{"formula": "hydroxyl-terminated wurtzite ZnO(0001) with bridging OH at a surface density of 5.6 nm⁻²", "case": "Cl atom (bonded to Zn of the surface) of the adsorbed product of the step O-SnCl3* + H2O → O-SnCl2(OH)* + HCl (earlier: SnCl4 binds at O-H and loses Cl as HCl), coverage 0.92 per nm²", "xc": "r2SCAN+rVV10", "remark": "the slab has an unscreened polarization field; the product may have lower forms", "bond length Cl-Zn (to the surface) [Å]": 2.29, "height above the adsorbate-free surface's top heavy atom [Å]": 1.0}